Formula, Case, Theory, Result
the transition state of the gas-phase protolysis Rh(MeCp)(chd) + HCOOH → Rh(HCOO)(chd) + MeCpH, "singlet path; MeCpH: 1-methylcyclopentadiene, chd: 1,3-cyclohexadiene", ωB97X-D3(BJ), interatomic distance R(Rh-C) of the cleaving bond 2.29 Å; MBO of the breaking Rh–C bond 0.84; interatomic distance R(H-O) of the cleaving bond 1.23 Å; MBO of the breaking H–O bond 0.45; Rh-O distance (forming bond) 2.15 Å; Mayer bond order between the bond-forming Rh and O atoms 0.32
transition state of the gas-phase protolysis Rh(EtCp)(CO)2 + HCl → RhCl(CO)2 + EtCpH, singlet path; EtCpH: 1-ethylcyclopentadiene, ωB97X-D3(BJ), interatomic distance R(Rh-C) of the cleaving bond 2.23 Å; MBO of the breaking Rh–C bond 1.61; interatomic distance R(H-Cl) of the cleaving bond 1.72 Å; MBO of the breaking H–Cl bond 0.41; Rh-Cl distance (forming bond) 3.22 Å; Mayer bond order between the bond-forming Rh and Cl atoms 0.19
gas-phase silylation TS for Rh(CH₂CHCH₂)₃ + Si₂Cl₆ → Rh(CH₂CHCH₂)₂(SiCl₃) + SiCl₃CH₂CHCH₂, singlet path, ωB97X-D3(BJ), interatomic distance R(Rh-C) of the cleaving bond 2.40 Å; MBO of the breaking Rh–C bond 0.71; interatomic distance of the Si–Si bond undergoing cleavage 2.88 Å; Mayer bond-order index for the dissociating Si-Si bond 0.48; Rh-Si distance (forming bond) 3.62 Å; Mayer bond order between the bond-forming Rh and Si atoms 0.07